Q: What does r2SCAN+rVV10 give for neutral V_Nb in NbPtB (No. 63) (30-atom cell)?
A: The density of states within about 0.4 eV of the Fermi level is 0.440 states/eV per atom.

Q: What does WC give for the NbMo5 (010) surface (No. 12) (4.5 Å film) (remark: doubtful: it includes the strain energy of another functional's geometry)?
A: The surface energy is 3.06 J/m².

Task: estimate the hybrid DFT (HSE06) result for N_O (site 2 of 4) in CaTiGe2O7 (No. 5) (1 in 21) (remark: doubtful: it includes the strain energy of another functional's geometry).
Answer: substitution energy 4.76 eV

Task: estimate the DFT (r2SCAN) result for K8BC7 (No. 1) (middle pair).
Answer: calculated gap between filled and empty levels 1.132 eV